Calculated properties

amorphous form of InGaZnO4, Zn atom (with a share of the trapped electrons; neighbours O at 1.96, 1.99 and 2.11 Å; nearest metal Ga at 2.46 Å; 3.58 Å from the defect) at interstitial H (charge -1; as a hydroxyl; nearest metals In at 2.6 Å, Zn at 2.6 Å, Ga at 2.7 Å, In at 2.7 Å and In at 2.7 Å) by DFT-r2SCAN (remark: not checked against measurements; a learned potential made the glass; metals trap two of the electrons, and in HSE06 such forms are almost never as stable as charge +1; without the cell's charged background, about 0.2 eV higher per unit of positive charge; with the core hole its sign may differ) => initial-state Zn 1s binding energy relative to the average for zinc in the defect-free film 0.74 eV, initial-state chemical shift of the Zn 1s XPS binding energy from the same atom's defect-free value 0.43 eV